Simulation summary

Within PET-OMat-S (machine-learned potential), GaAl5P2Sb4 (Cm) (remark: without LO-TO splitting) is found to have a top optical phonon of 362 cm⁻¹.
Within DFT-PBE, Sr2N (R-3m) is found to have an energy of formation of -0.55 eV per atom.
Within SevenNet-l3i5+D3(BJ) (machine-learned potential), SbGa3O6 (R3) is found to have a bulk modulus of 155 GPa.
Within GFN1-xTB (tight binding), In3GaN3As (Pm) (-1.2% uniaxial strain along [100]) is found to have a volume of 17.9 Å³ per atom.
Within DFT (r2SCAN), ordered Si0.5Ge2.5N4 (Cc) (-1.6% biaxial strain in the (001) plane) is found to have a volume of 11.8 Å³ per atom.
Within PBE+D3, ZnHgSeTe (R3m) (remark: without LO-TO splitting) is found to have a top optical phonon of 175 cm⁻¹.
Within DFT (LDA), PrOCl (P4/nmm) is found to have a density of states within about 0.2 eV of the Fermi level of 3.366 states/eV per atom, a spin polarisation near the Fermi level of 100 % and a largest spin moment on one atom of 1.899 μB.
Cu2InGaO4 (P2/m) (-3% uniaxial strain along [100], other dimensions held) was studied in revPBE+D3(BJ), where its energy relative to the unstrained cell equals 7.411 meV/atom and its uniaxial stress, positive in tension equals -6.433 GPa.
Within PBE+U, Mn2Zn2Nb2O9 (P-3c1) is found to have an energy of formation of -2.44 eV per atom.
YAu4Al8 (I4/mmm) (on the lattice of YCu4Al8) was studied in DFT (LDA), where its calculated band gap equals 0.00 eV.
Al5PAs4 (I-4) was studied in DFT-PBEsol (remark: without LO-TO splitting), where its top optical phonon equals 406 cm⁻¹.
Na2H2OSe (Pm) (at 12 GPa) was studied in DFT (LDA), where its lattice constant a equals 3.354 Å, its lattice constant b equals 3.575 Å, its lattice constant c equals 5.625 Å, its density equals 3.570 g/cm³, its mean distance to the nearest neighbour equals 1.558 Å and its shortest distance from H to its first shell of neighbours equals 0.977 Å.
Within PBE+D4, MgCd5S3Se3 (P3m1) (-1.5% biaxial strain in the (0001) plane, other dimensions held) is found to have a calculated smallest direct gap of 0.840 eV.
Within DFT-PBE, EuGe2 (P6/mmm) is found to have a net moment of 2.29 μB per atom.
ordered In0.75Ga0.25Se (I-42m) was studied in PET-MAD-S 1.6 (machine-learned potential) (remark: without LO-TO splitting), where its top optical phonon equals 254 cm⁻¹.
Within DFT-PBE, Si3Ge2Sn (P3m1) (-1% uniaxial strain along [0001]) is found to have a density of states within about 0.2 eV of the Fermi level of 0.061 states/eV per atom, an energy relative to the unstrained cell of 1.025 meV/atom and a uniaxial stress, positive in tension of -1.374 GPa.